At the r2SCAN level, Hf substituting for Sc (site 1 of 2) in ScAlN2 (space group P-3m1) (1 in 12) (remark: doubtful) shows a substitution energy of 0.15 eV.

At the RPBE level, PtCuAl3 (space group P3m1, trigonal) shows a density of states within about 0.2 eV of the Fermi level of 0.204 states/eV per atom.

At the r2SCAN level, the (10-11) facet of rhombohedral GST-124 (slab thickness = 3.7 Å) shows a work function of 5.02 eV.

According to PET-OMat-S (machine-learned potential), Co8Si2VGe (space group Pm, monoclinic) has a formation energy of -0.30 eV per atom.

According to PET-OMat-S (machine-learned potential), Sc2InN3 (space group P-3m1, trigonal) has a volume of 12.0 Å³ per atom.

At the PBE level, CsTlBi2O4 (space group C2, monoclinic) shows a lattice constant a of 7.894 Å, a lattice constant b of 11.12 Å, a lattice constant c of 5.932 Å, a density of 6.505 g/cm³, a mean distance to the nearest neighbour of 2.300 Å and a mean distance from Cs to its 4 nearest neighbours of 3.012 Å.

At the r2SCAN level, Sn2Ge5Si (space group R3m, rhombohedral) shows a density of states within about 0.4 eV of the Fermi level of 0.050 states/eV per atom.

According to PBE, the (11-20) facet of WRu (space group R-3m, rhombohedral) (slab thickness = 5.5 Å) has a work function of 4.37 eV.